Calculated properties

Q: What does DFT-PBE give for AlBPSb (R3m, rhombohedral)?
A: The E_f is -0.10 eV atom⁻¹.